According to DFT (PBEsol), Fe₅GaGe₂ in I4/mmm, tetragonal has a density of states within about 0.2 eV of the Fermi level of 0.559 states/eV per atom, a spin polarisation near the Fermi level of 22.90 %, a largest spin moment on one atom of 2.379 μB, a magnetocrystalline anisotropy (positive for an easy axis) of -0.008 meV/atom, a magnetocrystalline anisotropy per volume (positive for an easy axis) of -0.118 MJ/m³ and an orbital moment of the most magnetic element of 0.008 μB. According to DFT (PBEsol), Pd₂MnGa in Fm3̄m, cubic (under 20 GPa) has a volume of 13 Å³ per atom. At the r2SCAN meta-GGA level, RuZrNbN2 in R3m (-3% uniaxial strain along [0001], other dimensions held) shows a mean distance to the nearest neighbour of 2.126 Å, a shortest distance from Ru to its first shell of neighbours of 2.013 Å and a longest distance from Ru to its first shell of neighbours of 2.013 Å. According to r2SCAN meta-GGA, Rh₂CoAs in I4/mmm, tetragonal has a net magnetic moment of 0.6 μB per atom. At the r2SCAN+D3(BJ) level, Ga3AlSe3S in P3m1 (at 4.5 GPa) shows a median energy of the optical transitions of 5.563 eV. At the WC level, CuHf in Pm3̄m, cubic (remark: doubtful) shows a net magnetic moment of 0.0 μB per atom. At the LAK level, Ag₃TlZrS₄ in P4̄3m, cubic (biaxial ε∥ = -0.5%, (001) plane) shows a hole mass (harmonic mean over directions) of 0.855 m_e. According to HSE06 hybrid DFT, CaHF in F4̄3m, cubic has a median energy of the optical transitions of 10.68 eV. At the DFT (PBEsol) level, Ba₂CuO₃ in Immm, orthorhombic (-2.4% biaxial (001) strain at constant perpendicular cell length) shows a density of states within about 0.2 eV of the Fermi level of 0.115 states/eV per atom, an energy relative to the unstrained cell of 14.11 meV/atom and a mean in-plane stress, positive in tension of -5.764 GPa. According to DFT-LDA, SiSn in P63/mmc has a formation energy of 0.3 eV per atom. According to r2SCAN+D4, PF₃ in Ama2, orthorhombic (biaxial ε∥ = +0.75%, (100) plane) has a mean electron effective mass of 1.87 electron masses. According to r2SCAN meta-GGA, BaCa₃Se₄ in Imma, orthorhombic has a mean electron effective mass of 0.43 electron masses.